First-principles data

We ran PBE on monoclinic Ta₄NbMo₃C₆ (space group Pm) and found that its average DOS within approximately ±0.4 eV of the Fermi level is 0.385 states/eV per atom.
When a neutral S vacancy in TaSSe (space group P63mc) (24-atom cell) is calculated with PBE+D3(BJ), the average DOS within approximately ±0.4 eV of the Fermi level is 0.498 states/eV per atom.
We ran TPSS on Ta8B3C (space group P422) and found that its average DOS within approximately ±0.4 eV of the Fermi level is 0.445 states/eV per atom.
We ran PBE on a neutral missing copper atom (next to 8 Al and 2 Cu) in monoclinic RhCu₃Al₈ (space group C2) (36-atom cell) and found that its average DOS within approximately ±0.4 eV of the Fermi level is 0.384 states/eV per atom.
We ran LAK on TaNbP2 (space group P-6m2) and found that its average DOS within approximately ±0.4 eV of the Fermi level is 0.170 states/eV per atom.
We ran PBE on lead substituting for tin in rhombohedral Au₅Sn (space group R32) (1 in 4) (remark: doubtful) and found that its average DOS within approximately ±0.4 eV of the Fermi level is 0.249 states/eV per atom.
When fluorite-type PtAl₂ (space group Fm3̄m) is calculated with PBEsol, the average DOS within approximately ±0.4 eV of the Fermi level is 0.391 states/eV per atom.
We ran r²SCAN on tetragonal Cu₂Sb (space group P4/nmm) and found that its average DOS within approximately ±0.4 eV of the Fermi level is 0.281 states/eV per atom.
We ran GFN1-xTB (tight binding) on a neutral interstitial lithium atom in orthorhombic NbWSe₄ (space group Pmmn) (24-atom cell) and found that its average DOS within approximately ±0.4 eV of the Fermi level is 0.457 states/eV per atom.
We ran BLYP on a neutral missing hafnium atom (site 2 of 2) in trigonal Hf₂TaNbN₄ (space group P3m1) (32-atom cell) and found that its average DOS within approximately ±0.4 eV of the Fermi level is 0.308 states/eV per atom.
We ran PW91 on a neutral missing magnesium atom in cubic Li₂MgPb (space group Fm3̄m) (32-atom cell) (remark: doubtful) and found that its average DOS within approximately ±0.4 eV of the Fermi level is 0.265 states/eV per atom.
We ran r²SCAN on magnesium substituting for tin in rock-salt SnSb (1 in 16) and found that its average DOS within approximately ±0.4 eV of the Fermi level is 0.443 states/eV per atom.